compound & symmetry & method & E$_{form}$ [eV/atom] \\
\hline
CdMg$_{2}$S$_{2}$Se$_{4}$Zn$_{3}$ & #1 & DFT-HSE06 & -1.07 \\